Simulation summary

AgSeF5 (space group Cc), neutral Se-on-Ag antisite, 28-atom cell / SCAN0 (remark: doubtful) / calculated largest gap near E_F 3.796 eV
ordered Sc0.25Ga0.125Al0.625N (space group Cm), neutral Al vacancy (site 2 of 4), 64-atom supercell / r²SCAN / total spin magnetic moment of the cell 3 μ_B / highest spin moment of any atom 0.622 μ_B
Ag4NiSc5 (space group P4/mmm) / PBEsol / compression modulus 96 GPa
AuNb4SiC2 (space group P-6m2) / PBEsol+DMFT / largest lasting magnetic moment of any d shell in the paramagnetic regime 0.083 μ_B / largest instantaneous d-shell magnetic moment 1.694 μ_B
beta-SnLi(001) slab (space group I41/amd), t_film = 17.1 Å / HSE06 / work function Φ 4.0 eV
CoScGe(10-10) slab (space group P-62m), t_film = 5.5 Å / PBEsol / surface formation energy 2.2 J/m^2
TaAg4 (space group I4/m) / r²SCAN / cell volume per atom 17 Å^3/atom
Zn2Sc2O5 (space group P-3m1) / r²SCAN+D3(BJ)-ATM / cell volume per atom 11 Å^3/atom
CaCsHF2 (space group P4/mmm), Ba substituting for Cs, 1/8 substitution / r²SCAN / energy of substitution 1.3 eV
In5N4P(11-20) slab (space group R3m), t_film = 3.6 Å / HSE12 / calculated bandgap 2.4 eV
Al3Ag8(001) slab (space group C2/m), t_film = 10.1 Å / r²SCAN / average nearest-neighbour interatomic distance 2.710 Å / distance between the top and bottom atomic planes of the slab 9.005 Å / shortest interatomic distance d_min 2.661 Å
Ag3Au2La3 (space group P31m), Pd substituting for Au, 1/6 substitution / r²SCAN / energy of substitution 0.0 eV
Y2Ag2Sn (space group P4/mbm), (100) surface, 3.8 Å film / PBEsol / density of states within about 0.2 eV of the Fermi energy 0.865 states/eV per atom
InNi2IrB (space group P2/m) / PBEsol / density of states within about 0.4 eV of the Fermi energy 0.467 states/eV per atom
MoSi2-type Ti2Pd (space group I4/mmm), In substituting for Ti, 1 in 18 / r²SCAN / cell length a 3.093 Å / c-axis lattice parameter 10.09 Å / ⟨d_NN⟩ (dopant site, 14-fold coordination) 2.985 Å / ΔV_atom/V_atom 1.014 %
RbGeFBr2 (space group P21/m), neutral Br vacancy, 40-atom supercell / HSE06 (remark: doubtful: the result may have an error that comes from the set-up or the analysis) / highest spin moment of any atom 0.124 μ_B
Al2Co3Ti5 (space group P4/mmm) / r²SCAN / cell length a 2.975 Å / c-axis lattice parameter 16.36 Å / mass density 5.389 g cm⁻³ / average nearest-neighbour interatomic distance 2.645 Å / shortest interatomic distance d_min 2.572 Å
Al5NiFe4 (space group P4/mmm) / PBEsol / cell length a 2.856 Å / c-axis lattice parameter 14.14 Å / mass density 6.005 g cm⁻³ / average nearest-neighbour interatomic distance 2.455 Å / shortest interatomic distance d_min 2.435 Å
Mg8SiGe3O16 (space group Pm) / rigid-ion Morse (force field) / Voigt–Reuss–Hill shear modulus 51.02 GPa / Young's modulus (Voigt–Reuss–Hill average) 133.2 GPa / highest Γ-point phonon frequency of the simulation cell 898.4 1/cm / mixing enthalpy with respect to Pnma Mg2SiO4 and Pnma Mg2GeO4 2.911 meV atom⁻¹ / ν_H 0.306 / v_L (polycrystal) 6.977 km s⁻¹
Al3Co2Ti(110) slab (space group P4/mmm), t_film = 7.9 Å / r²SCAN / net spin moment 0.3 μB per atom
Ag2AuPt(11-20) slab (space group P-6m2), t_film = 8.4 Å / LDA (remark: doubtful: it includes the strain energy of another functional's geometry) / surface formation energy 1.9 J/m^2
ordered CdGeP1.5As0.5 (space group C2) / WC (remark: doubtful: it includes the strain energy of another functional's geometry) / ΔE_f -0.1 eV per atom
Ag3In2GaSe6 (space group C2/m) / HSE06 / calculated bandgap 0.0 eV
GeI2 (space group P63mc), Pb substituting for Ge, 1/8 substitution / SevenNet-l3i5 (machine-learned potential) (remark: doubtful: it includes the strain energy of another functional's geometry) / energy of substitution -0.9 eV